PBEsol gives SrWF₆ (space group Fm3̄m) (initial symmetry I4/m) a relative energy vs. the P312 polymorph of -23.48 meV per atom.